When interstitial C in Ta (Im-3m) (in the lowest form on its migration path) is calculated with DFT (PBEsol) (remark: this method missed its lab check), the minimum principal component of the elastic dipole tensor (positive = expansive) is 7.2 eV, the second-largest principal component of the elastic dipole tensor (positive if the defect expands the lattice) is 7.2 eV and the maximum eigenvalue of the elastic dipole tensor P_ij (positive = expansive) is 16.5 eV.
When Mo substituting for Co in B20 CoSi is calculated with RPBE (remark: not checked against measurements), the isotropic elastic dipole (positive for lattice expansion) is 13.4 eV.
We ran DFT (PBEsol) on the ledge along [0001] on the (101̄0)-oriented surface of Ru (P6₃/mmc) ((61̄5̄0) vicinal slab, no reconstruction, step height 1 layer, terrace width 14.8 Å, short first interlayer spacing on the terrace, second-lowest-energy step-edge termination (PBEsol), minimum coordination number 5 at Ru) (remark: such dipoles came out smaller than the few measured ones) and found that its step-edge dipole p_step per unit cell along the step (positive if the work function drops) is 0.414 D.
When 4H-SiC (space group P6₃mc) with 1.56% of the C atoms replaced by Sb (7.6×10²⁰ cm⁻³) (r2SCAN cell dimensions of the dopant-free crystal, periodic neutral dopants, h site 4-fold coordinated by Si, local point group 3m, spin-orbit effects excluded) is calculated with TASK on r2SCAN geometries (remark: not checked against measurements; another form is close in energy, and other methods may prefer it; the valence band edge is ill-defined), the calculated mean energy of the Sb p level in the gap (above the valence band edge) is 0.040 eV, the calculated bottom of the Sb p level in the gap (above the valence band edge) is -0.29 eV, the calculated top of the Sb p level in the gap (above the valence band edge) is 0.37 eV, the occupancy of the Sb p level in the band gap is 100 % and the share on Sb of the Sb p level in the gap is 29 %.